{"formula": "YScNi10", "sg": "Pmmm", "xc": "r2SCAN meta-GGA", "states at the Fermi level per eV per atom of its element (Y 4d)": 0.25, "states at the Fermi level per eV per atom of its element (Sc 3d)": 0.28, "states at the Fermi level per eV per atom of its element (Ni 3d)": 0.69}
{"formula": "orthorhombic Rh2Ni", "sg": "Pmmm", "xc": "r2SCAN meta-GGA", "formation energy [eV/atom]": 0.0}
{"formula": "monoclinic MoWY2Si2C", "sg": "Cm", "xc": "r2SCAN meta-GGA", "elastic constant (C44) [GPa]": 115, "elastic constant (C55) [GPa]": 87.2, "elastic constant (C66) [GPa]": 84.0, "elastic constant (C15) [GPa]": 34.0, "elastic constant (C25) [GPa]": 0.0, "elastic constant (C35) [GPa]": 1.9}
{"formula": "monoclinic ordered Ta2.5Nb0.5Ru2", "sg": "C2/m", "xc": "r2SCAN meta-GGA", "bulk modulus [GPa]": 251}
{"formula": "cubic ZnAuAgZr", "sg": "F-43m", "xc": "r2SCAN meta-GGA", "interband ε2 (3 eV)": 13, "interband ε2 (5 eV)": 12}
{"formula": "LaThVN4", "sg": "Cmcm", "xc": "HSE06 hybrid DFT", "calculated band gap [eV]": 0.0}
{"formula": "monoclinic TlK2Cs3Br6", "sg": "C2/m", "xc": "r2SCAN+rVV10", "hole mass (along c) [m_e]": 2.2, "hole mass (along b) [m_e]": 2.3}
{"formula": "triclinic ordered MgW0.5Mo0.5O3", "sg": "P1", "xc": "r2SCAN+U shifted to the HSE06 gap", "refractive index at 589 nm (at 55° from b)": 2.33, "refractive index at 589 nm (at 16° from c)": 2.56, "refractive index at 589 nm (at 51° from a)": 2.60}